First-principles data

crystal, symmetry, case, functional, calculated band gap [eV], lab value
SnWO5, "Cc, No. 9", -, HSE06@PBE, 3.47, -
LiBiBr4, "C2/m, No. 12", -, HSE06@PBE, 3.18, -
rock-salt silver chloride, -, -1.5% uniaxial strain along [001], PBE0@PBE, 3.05, unstrained AgCl (Fm-3m): band gap 3.25 eV (indirect)
Cu3TaSe2S2, "Cmm2, No. 35", -, HSE06 hybrid DFT, 2.62, -
Ba2TiSnO6, "P4/mmm, No. 123", +1.2% uniaxial strain along [001], rev-vdW-DF2, 2.38, -
GaAl2As3, "Cm, No. 8", -, HSE06@PBE, 2.06, -
TaNbO5, Pm, -, TPSS, 1.85, -
bismuth monotelluride (BiTe), "Fm-3m, No. 225", +0.5% biaxial strain in the (110) plane, TPSS, 0.00, -
YNbO4, P2/c, started as Pc, PBE0@PBE, 6.09, YNbO4 (C2/c): band gap 4.1 eV
TaTi2VO8, "Cm, No. 8", -, PBE0, 2.99, -
ZrMn6Al3As3, "P-6m2, No. 187", +4.5% biaxial strain in the (0001) plane, SCAN, 0.00, -
LiBr, P63/mmc, -3% biaxial strain in the (10-10) plane, GW (G0W0@PBE), 7.13, "unstrained LiBr (NaCl structure, Fm-3m): band gap 7.6 eV"
SnOS, "P213, No. 198", +3% uniaxial strain along [110], B3LYP, 1.03, -
Li2TaSbO6, "R3, No. 146", -, HSE06@PBE, 5.13, -
In3GaP2As2, "Pmm2, No. 25", -, GW (G0W0@PBE), 0.70, -
CdZnS2, "P3m1, No. 156", -, HSE06@PBE, 2.43, -